Formula & Symmetry & System & Functional & Remark & Result \\
\hline
ordered Si$_{1.5}$Ge$_{0.5}$C & P2$_{1}$ & Bi substituting for Ge (Bi$_\text{Ge}$), 1 in 4 & r2SCAN meta-GGA & - & lattice constant a 3.140 Å; lattice constant b 5.650 Å; lattice constant c 9.226 Å; mean distance from the doped site to its 4 nearest neighbours 2.671 Å; change in volume per atom 1.329 % \\
Ti$_{5}$C$_{2}$N$_{3}$ & C2/m & B substituting for N (B$_\text{N}$) (site 1 of 2), 4.76% B & r2SCAN meta-GGA & - & lattice constant a 10.02 Å; lattice constant b 3.021 Å; lattice constant c 7.415 Å; mean distance from the doped site to its 6 nearest neighbours 2.159 Å; change in volume per atom 0.496 % \\
SrH$_{4}$O$_{3}$ & Pmc2$_{1}$ & Y substituting for Sr (Y$_\text{Sr}$), 1 in 4 & PBE+D3(BJ) & - & lattice constant a 3.627 Å; lattice constant b 6.084 Å; lattice constant c 6.730 Å; mean distance from the doped site to its 20 nearest neighbours 2.774 Å; change in volume per atom -0.571 % \\
WSeTe & Cm & vanadium substituting for W (next to 1 Se and 5 Te), 1 in 8 & PBE+D3(BJ) & - & lattice constant a 27.18 Å; lattice constant b 3.393 Å; lattice constant c 5.866 Å; mean distance from the doped site to its 6 nearest neighbours 2.629 Å; change in volume per atom -0.320 % \\
InGa$_{5}$N$_{6}$ & Cm & O substituting for N (O$_\text{N}$) (site 1 of 6), 1 in 18 & DFT (PBE) & - & lattice constant a 12.16 Å; lattice constant b 3.273 Å; lattice constant c 7.843 Å; mean distance from the doped site to its 4 nearest neighbours 2.100 Å; change in volume per atom 0.837 % \\
Nb$_{3}$Mo$_{3}$Al$_{2}$ & Pmm2 & Ge substituting for Al (Ge$_\text{Al}$) (site 1 of 2), 25% Ge & DFT (PBEsol) & - & lattice constant a 5.017 Å; lattice constant b 5.026 Å; lattice constant c 5.024 Å; mean distance from the doped site to its 12 nearest neighbours 2.806 Å; change in volume per atom -0.433 % \\
CaCu5-type YCo$_{5}$ & - & Zn substituting for Co (Zn$_\text{Co}$) (6-fold site), 6.67% Zn & DFT (PBEsol) & - & lattice constant a 4.852 Å; lattice constant c 3.892 Å; mean distance from the doped site to its 6 nearest neighbours 2.429 Å; change in volume per atom 0.949 % \\
Rb$_{2}$SnF$_{6}$ & P$\bar{3}$m1 & Ba substituting for Rb (Ba$_\text{Rb}$), 1 in 6 & r2SCAN meta-GGA & doubtful & lattice constant a 6.057 Å; lattice constant c 4.701 Å; mean distance from the doped site to its 12 nearest neighbours 2.894 Å; change in volume per atom -0.938 % \\